{"formula": "Si dangling bond bonded to two O atoms and one Si atom near the interface between SiO2 and Si(001) in model 2", "case": "0.9 Å into the amorphous SiO2 from interface 1, total charge 0, reaction: Si• + HF → Si-F + H", "xc": "HSE06 + transition-state theory with a kT/h prefactor", "remark": "one path at one site in one model; a route with other bond changes is lower; the released atom ends up bonded, not free; an end point may not be fully relaxed; more than one step, with one saddle converged; the path dips below its start; not checked against measurements", "log₁₀ of the forward reaction rate (s⁻¹) including zero-point energy at 125 °C": 2.6, "log₁₀ of the forward reaction rate (s⁻¹) including zero-point energy at 400 °C": 7.0}